DFT results

Calculations on a Hf atom (bonded to 3 N and 5 C) of intact adsorbed HfCp(NMe2)3 on hydroxylated m-HfO₂(1̄11) slab with 2.3 singly coordinated and 2.3 bridge-bonded OH groups per nm² of surface (coverage 0.76 per nm²) with PBEsol ΔSCF on r2SCAN+rVV10 geometries (remark: not checked against measurements; less sure for a transition metal in a compound) yield a core-level shift (CLS) of Hf 4f7/2 referenced to Hf with 3 N and 5 C bonded neighbors in the isolated HfCp(NMe2)3 molecule of 0.73 eV.